First-principles data

With HSE06, we obtain for chalcopyrite magnesium germanium phosphide (3 GPa) an a-axis lattice constant of 5.696 Å, a cell length c of 10.42 Å, a ρ of 3.122 g/cm³, a mean nearest-neighbor separation of 2.352 Å, a shortest P nearest-neighbour distance of 2.303 Å and a maximum first-shell bond length around phosphorus of 2.502 Å. In the lab, MgGeP2 (sphalerite, F-43m) at ambient pressure shows a density of 2.92 g/cm³ (298 K, X-ray).

With PBEsol, we obtain for UCuGa (P-62m) a bulk elastic modulus of 117 GPa.

With SOGGA, we obtain for Ta4FeP (P4/mcc) (biaxially strained by +1.2% in the (001) plane) a 589 nm reflectivity of 56.61 %, a 589 nm refractive index of 4.471, an extinction coefficient at 589 nm of 3.360, a 193 nm refractive index of 1.930 and an extinction coefficient at 193 nm of 2.680.

With EAM (force field), we obtain for CoAg3 (Pm-3m) (remark: without LO-TO splitting) an ω_max(Γ) of 200 cm^-1.